Crystal  Space group  System  expt.  Functional  Result
Ba2OTe  P4/nmm  -3% (001) biaxial strain  unstrained Ba2OTe (P4/nmm): optical gap = 3.0 eV (approximate value)  HSE06  theoretical band gap 2.56 eV
SnGe11Si2  R3m  at 6 GPa  -  HSE06  theoretical band gap 0.46 eV
V3WCN2  Imm2  -  -  PBEsol  reflectance at 589 nm 64.18 %; refractive index at 589 nm 3.344; extinction coefficient at 589 nm 4.298; refractive index at 193 nm 1.680; extinction coefficient at 193 nm 2.043
SrPtNi4  P-6m2  -  -  SevenNet-l3i5 (machine-learned potential)  lowest optical phonon at the zone centre (negative if imaginary) 90.35 cm⁻¹